TaYO₄ in C2/m, -2% axial strain in the [100] direction by PET-OMAD-S (machine-learned potential) → strain energy 3.363 meV per atom, stress along the uniaxial loading direction (positive for tension) -3.559 GPa
RuIrGeSi in P4mm, +1% biaxial strain in the (001) plane by SevenNet-l3i5 (machine-learned potential) → strain energy 2.061 meV per atom, direction-averaged in-plane stress σip (positive for tension) 2.356 GPa
beta-tridymite SiO₂, shear strain of +3% between the [11̄00] and [112̄0] directions by BKS (force field) → strain energy 2.429 meV per atom, shear stress 1.536 GPa
Ge₃Si₁₁ in Imm2, +3% strain along [100], no Poisson relaxation by GFN1-xTB (tight binding) → strain energy 8.588 meV per atom, stress along the uniaxial loading direction (positive for tension) 3.924 GPa
GaAlO3 in R32, +3.6% uniaxial strain along [0001] by PET-OMAD-S+D3(BJ) (machine-learned potential) → strain energy 11.45 meV per atom, stress along the uniaxial loading direction (positive for tension) 11.55 GPa
ordered Sn₀.₅Si₀.₅O₂ in P2, +1.5% strain along [010], no Poisson relaxation by PBEsol → strain energy 0.054 meV per atom, stress along the uniaxial loading direction (positive for tension) 0.470 GPa
LaCa₇ in P6̄m2, -3% (0001) biaxial strain, out-of-plane dimension fixed by SevenNet-0 (machine-learned potential) → strain energy 10.06 meV per atom, direction-averaged in-plane stress σip (positive for tension) -1.365 GPa
ordered W₀.₁₂₅Mo₀.₈₇₅ in P2/m, shear strain of +3.6% between the [001] and [010] directions by EAM (force field) → strain energy 7.823 meV per atom, shear stress 4.443 GPa
PtCs₂C₂ in P3̄m1, (101̄0)-plane biaxial strain: -0.75% by PBE → strain energy 1.678 meV per atom, direction-averaged in-plane stress σip (positive for tension) -1.098 GPa
NiCoB₂ in P2₁/m, -1.6% axial strain in the [001] direction by PBEsol → strain energy 2.162 meV per atom, stress along the uniaxial loading direction (positive for tension) -5.651 GPa
NiPd₅Co₁₀ in Pm, +2% axial strain in the [001] direction by EAM (force field) → strain energy 2.858 meV per atom, stress along the uniaxial loading direction (positive for tension) 3.665 GPa
ordered Ta₀.₅Nb₀.₅As₀.₅P₀.₅ in Cm, +1.5% axial strain in the [010] direction by PBEsol → strain energy 2.459 meV per atom, stress along the uniaxial loading direction (positive for tension) 3.409 GPa
Ba6SiGeO10 in I-42m, -0.5% biaxial strain in the (110) plane by PBEsol → strain energy 0.408 meV per atom, direction-averaged in-plane stress σip (positive for tension) -0.745 GPa
Se in P3₁21, shear strain of +2.4% between the [0001] and [112̄0] directions by MACE-MPA-0+D3(BJ) (machine-learned potential) (remark: doubtful: it relaxed to a cell whose proportions differ from the given one's by over 8%) → strain energy 0.550 meV per atom, shear stress 0.251 GPa
AlCo₂Ti in P4/mmm, -4.5% axial strain in the [001] direction by EAM (force field) (remark: doubtful: it relaxed to a cell whose proportions differ from the given one's by over 8%) → strain energy 5.885 meV per atom, stress along the uniaxial loading direction (positive for tension) -3.407 GPa
FeMoB in Fmmm, (001)-plane biaxial strain: +1% by SevenNet-0 (machine-learned potential) → strain energy 1.917 meV per atom, direction-averaged in-plane stress σip (positive for tension) 2.833 GPa